Calculated properties

[r2SCAN meta-GGA] tetragonal GaNbY [P4/nmm, no. 129]: formation energy = -0.48 eV per atom
[r²SCAN+rVV10] monoclinic potassium hexabromotellurate(IV): formation energy = -1.16 eV per atom
[r²SCAN+rVV10] C24H24N10O8Zn [P-1]: formation energy = -0.13 eV per atom
[r2SCAN meta-GGA] orthorhombic CuFe2Y6 [Immm, no. 71]: formation energy = 0.04 eV per atom
[r2SCAN meta-GGA] cubic IrMgLiH6 [P-43m, no. 215]: formation energy = -0.48 eV per atom
[r2SCAN meta-GGA] Ca2MnPt7P3 [I-4m2]: formation energy = -0.97 eV per atom
[r2SCAN meta-GGA] tetragonal RhSrN [P4_2/mmc, no. 131]: formation energy = -0.66 eV per atom
[r²SCAN+rVV10] monoclinic Ac2TbRb3Se6 [C2/m, no. 12]: formation energy = -2.06 eV per atom
[r²SCAN+rVV10] RbScGeSe3 [P21/m]: formation energy = -1.35 eV per atom
[r²SCAN+U] monoclinic CoLi2O3 [C2/m, no. 12]: formation energy = -1.68 eV per atom
[r²SCAN+rVV10] Cs2CrNp2S6 [C2/m]: formation energy = -1.64 eV per atom
[r²SCAN+rVV10] monoclinic AuHgAsS3 [Cc, no. 9]: formation energy = -0.13 eV per atom
[r2SCAN meta-GGA] monoclinic HfSbS [C2/m, no. 12]: formation energy = -1.06 eV per atom
[r²SCAN+rVV10] monoclinic MnRb3S3 [P2_1/c, no. 14]: formation energy = -1.25 eV per atom
[r2SCAN meta-GGA] PdBe12 [I4/mmm]: formation energy = -0.06 eV per atom
[r²SCAN+rVV10] orthorhombic AgNaRb2Br4 [Imma, no. 74]: formation energy = -1.51 eV per atom